Calculated properties

compound	system	functional	remark	expansion (+) or contraction (−) of the 1–2 cation layer spacing relative to bulk (numbering starts at the face the polarization points toward) [%]	expansion (+) or contraction (−) of the 2–3 cation layer spacing relative to bulk (numbering starts at the face the polarization points toward) [%]	expansion (+) or contraction (−) of the 3–4 cation layer spacing relative to bulk (numbering starts at the face the polarization points toward) [%]	expansion (+) or contraction (−) of the 4–5 cation layer spacing relative to bulk (numbering starts at the face the polarization points toward) [%]	expansion (+) or contraction (−) of the 5–6 cation layer spacing relative to bulk (numbering starts at the face the polarization points toward) [%]	expansion (+) or contraction (−) of the 6–7 cation layer spacing relative to bulk (numbering starts at the face the polarization points toward) [%]
a free-standing (101) film of 8 cation layers cut from polar orthorhombic (Pca21) Hf0.5Zr0.5O2	polar axis c, Hf and Zr in alternate planes, with 1 × (Cl⁻ added on the positive face and H⁺ added on the negative face) per 37 Å² cell	r2SCAN+rVV10	not checked against measurements	-10.2	3.7	-3.3	2.4	-2.3	5.0